First-principles data

HSE06-D3//r2SCAN+rVV10 run on InMe3 adsorbed on chlorinated α-Al2O3(0001), with 5.1 terminal Cl and 5.1 bridging OH per nm², coverage 0.73 per nm², reacted: split into InC2H6Cl (with Cl from the surface, on Cl) and CH3 (on Al), 1 In-C bond opened (remark: not checked against measurements; other products may be lower) finished: reaction energy for chemisorption from the gas, with reaction at the surface (negative = exothermic) = -1.04 eV
RPBE-D3//r2SCAN+rVV10 run on BCl3 on the (101) surface of α-cristobalite SiO2 carrying 4.9 OCH3 groups per nm², coverage 0.61 per nm², reacted: split into BCl2 (on O) and CH3Cl (with CH3 from the surface, unbound), 1 B-Cl bond opened (remark: not checked against measurements; other products may be lower) finished: reaction energy for chemisorption from the gas, with reaction at the surface (negative = exothermic) = -1.08 eV